Calculated properties

formula; space group; case; method; (001) out-of-plane strain [%]
Pt₂Si; I4/mmm, no. 139; (001) in-plane biaxial strain of +1%; DFT (PBEsol); -1.204